When IrKTe2 (P-3m1) is calculated with MS2, the calculated VBM–CBM gap is 1.03 eV. When AsMgZr3 (Pm-3m) is calculated with HSE06, the ν (Hill average) is 0.289, the longitudinal sound speed in the polycrystalline material is 5.617 km/s, the transverse elastic wave velocity in the polycrystal is 3.061 km/s and the Debye temperature from elastic wave velocities is 347.2 K. We ran HSE06 on Sr2NiAu3Zn4 (Amm2) and found that its formation energy per atom is -0.41 eV/atom. We ran SCAN on In3AuSb4 (I-42m) and found that its average DOS within approximately ±0.2 eV of the Fermi level is 0.491 states/eV per atom. We ran PBEsol on CGe3Hf2Pb2 (Pmm2) and found that its formation energy per atom is 0.49 eV/atom. When CGaHf2 (R-3m) (uniaxial strain ε = -0.75% along [11-20]) is calculated with r²SCAN, the average DOS within approximately ±0.2 eV of the Fermi level is 0.257 states/eV per atom, the average band velocity magnitude at EF is 6.937 10⁵ m/s, the elastic strain energy is 0.778 meV/atom and the longitudinal stress in uniaxial tension (+) or compression (−) is -2.054 GPa. We ran r²SCAN on CdCo2NNi (P4/mmm) (constrained to the Co2NiZnN lattice) and found that its frequency of the lowest Γ-point optical mode (negative values denote imaginary frequencies) is 157.9 cm-1. When B2Ir3La (P6/mmm) is calculated with PBEsol, the formation energy per atom is -0.65 eV/atom. We ran BEEF-vdW on P2Zn (P6_3/mmc) and found that its frequency of the lowest Γ-point optical mode (negative values denote imaginary frequencies) is -26.16 cm-1. When Al2Zr2O7 (Fd-3m) is calculated with r²SCAN, the formation energy per atom is -2.75 eV/atom. When In2LiPd (Fm-3m) is calculated with PBEsol, the average DOS within approximately ±0.2 eV of the Fermi level is 0.262 states/eV per atom, the average band velocity magnitude at EF is 10.45 10⁵ m/s, the Hill shear modulus is 32.30 GPa, the VRH-averaged elastic modulus E is 85.75 GPa, the stiffness matrix element C11 is 99.84 GPa and the stiffness matrix element C12 is 74.31 GPa. We ran PBEsol on BaPdSi2Sn (I4mm) (strained +4.5% in shear between [001] and [110]) (remark: without LO-TO splitting) and found that its ω_max(Γ) is 282 cm-1.